DFT results

crystal  space group  method  (ρλ)_c [10⁻¹⁶ Ω m²]
Pt2HfMgSr  I-4m2  r2SCAN  23.64